DFT results

hybrid DFT (HSE06) predicts that P incorporated on the O sublattice (P_O) (site 2 of 3) in orthorhombic LaBiAl2O6 (space group #44) (doped with 4.17% phosphorus) has a calculated widest gap near the Fermi level of 1.366 eV, a net spin moment of the cell of 1 μB and a largest spin moment on one atom of 0.269 μB.

DFT (r2SCAN) gives I incorporated on the Se sublattice (I_Se) (next to 1 Ag, 2 Ga and 1 Mg) in monoclinic MgAgGaSe3 (space group #8) (doped with 8.33% iodine) a lattice constant a of 13.75 Å, a lattice constant b of 4.310 Å, a lattice constant c of 5.920 Å, a mean distance from the doped site to its 4 nearest neighbours of 2.922 Å and a change in volume per atom of 3.918 %.

hybrid DFT (HSE06) gives a (001)-oriented surface of tetragonal La2IrRhB2N2 (space group #115) (22.5 Å thin film) a calculated band gap of 0.00 eV.

DFT (r2SCAN) gives a (001)-oriented surface of orthorhombic Ta4TiC5 (space group #71) (7.8 Å thin film) a density of states within about 0.2 eV of the Fermi level of 0.313 states/eV per atom.

DFT (PBEsol) predicts that a (100)-oriented surface of α-ThCl4 (9.7 Å thin film) has a calculated band gap of 3.89 eV.

DFT (r2SCAN) predicts that neutral antisite Te on the Mo sublattice (Te_Mo) (site 1 of 2) in triclinic WMo2VTe8 (space group #1) (24-atom supercell, referenced to the pure elements) (remark: doubtful: it includes the strain energy of another functional's geometry) has a formation energy of 3.60 eV.

r2SCAN+rVV10 predicts that a (10-10)-oriented surface of trigonal NiAgBi2 (space group #164) (11.1 Å thin film) has a density of states within about 0.2 eV of the Fermi level of 0.461 states/eV per atom.

DFT (r2SCAN) gives the neutral Ge vacancy (V_Ge) (5-fold site) in tetragonal SrMg4Ge3 (space group #123) (32-atom host supercell) (remark: doubtful: the average over energy may be far from the value at the Fermi level itself, and can even change the other way) a density of states within about 0.4 eV of the Fermi level of 0.151 states/eV per atom.